| Formula | Space group | Theory | Calculated maximum gap around the Fermi energy [eV] | Calculated E_LUMO − E_HOMO [eV] |
|---|---|---|---|---|
| alpha-CdSO4 | No. 31 | LDA | 2.842 | 2.842 |